| Formula | Case | Theory | Remark | Result |
|---|---|---|---|---|
| the aqueous cleavage of the Si-Si bond of Si(OH)-Si at a corner of a ten-atom cage cut from silicon and capped with H, as on a (111) face (a cluster model of silicon) by HF2⁻ | 3 further explicit waters, etchant at 1 mol/L, associative path | r2SCAN-D4/SMD//B3LYP-D4 | this method missed its lab check; the change with temperature is unreliable | decadic logarithm of the Eyring–Polanyi rate per bond in s⁻¹ at 80 °C with etchant at 1 mol dm⁻³ 1.9 |
| the aqueous cleavage of the Si-Ge bond of Si(GeH3)F2-GeH3 (a cluster model of SiGe) by OH⁻ | 3 further explicit waters, etchant at 1 mol/L, associative path | PBE0-D3(BJ)/SMD//B3LYP-D4 | this method missed its lab check; the change with temperature is unreliable; rough, as its top isn't a saddle; ωB97M-V's barriers for Ge and SiGe are far above those from measured etch rates | decadic logarithm of the Eyring–Polanyi rate per bond in s⁻¹ at 80 °C with etchant at 1 mol dm⁻³ 4.9 |
| aqueous cleavage of the Si-H bond of Si(OSiH3)3-H (a cluster model of silicon's native oxide) by OH⁻ with N(CH3)4⁺ | 3 more waters included explicitly, 1 mol dm⁻³ etchant with its components already associated, proceeds associatively | r2SCAN-D4/SMD//B3LYP-D4 | this method missed its lab check; the change with temperature is unreliable | log10(k_Eyring/s⁻¹) per bond at 80 °C with 1 mol/L pre-associated etchant 4.7 |
| oxidation of the Si-Si linkage in SiH(SiH₃)₂-SiH₃ (a molecular model of silicon) in aqueous media with H₂SO₅ as the oxidant | one-step oxidation mechanism, with 3 additional explicit waters, etchant as a preformed complex at 1 M | PBE0-D3(BJ)/SMD//B3LYP-D4 | this method missed its lab check; the change with temperature is unreliable | log10(k_Eyring/s⁻¹) per bond at 80 °C with 1 mol/L pre-associated etchant -5.5; log10(k_Eyring/s⁻¹) per bond at 130 °C with 1 mol/L pre-associated etchant -4.3 |